[HISS] Ga interstitial near the amorphous Al₂O₃/amorphous InGa₃Zn₂O₈ interface, located 1.8 Å inside the amorphous InGa₃Zn₂O₈ layer from interface 1, coordinated by 4 O at charge +3 and by 3 O + 1 Zn at charge +1 (remark: one site in one model; the glass itself may hold the carrier; includes a wider rearrangement of the stack; not converged with the cell's size; an unsure charge correction; its depth differs with its charge; the same calculation in HSE06 missed its lab check): Fermi level above the amorphous InGa₃Zn₂O₈ VBM at which charge states +3 and +1 have equal formation energy = 3.52 eV
[HISS] In substituting for Hf near the a-HfO₂/a-InGa₃Zn₂O₈ interface, at a depth of 1.8 Å in amorphous HfO₂ from interface 1, 6-fold coordinated by O (remark: one site in one model; a metastable level in HSE06; the same calculation in HSE06 missed its lab check): Fermi level above the amorphous InGa₃Zn₂O₈ VBM at which charge states 0 and -1 have equal formation energy = 2.03 eV